Computed values

PBEsol gives γ′-TaCo3 (+3% biaxial strain parallel to (111), zero out-of-plane strain) a density of states within about 0.2 eV of the Fermi energy of 1.121 states/eV per atom, an average Fermi velocity of 2.286 10⁵ m/s and an average in-plane stress (tensile positive) of 17.01 GPa.
LDA gives HfNb3N4 (Imm2) (+3% (100) biaxial strain) a density of states within about 0.2 eV of the Fermi energy of 0.362 states/eV per atom.
PBEsol predicts that HfNbC2 (R-3m) (same cell size and shape as HfWC2) has a density of states within about 0.2 eV of the Fermi energy of 0.299 states/eV per atom and an average Fermi velocity of 6.597 10⁵ m/s.
r²SCAN gives GaAlNAs (P3m1) (+2% (0001) biaxial strain) a density of states within about 0.2 eV of the Fermi energy of 0.106 states/eV per atom, an E_strain of 7.864 meV per atom and an average in-plane stress (tensile positive) of 3.713 GPa.